{"formula": "ThGaKCl6", "sg": "P-31c, #163", "xc": "r2SCAN+rVV10 shifted to the HSE06 gap", "E_onset (direct absorption, α = 1/μm) [eV]": 4.71, "calculated optical absorption onset relative to E_g [eV]": 0.06, "E_onset (direct absorption, α = 10/μm) [eV]": 5.11, "optical absorption coefficient for vertical transitions at a wavelength of 589 nm [per μm]": 0.00, "limiting efficiency of a 0.5-micrometre-thick solar cell based on the direct absorption spectrum [%]": 0.0}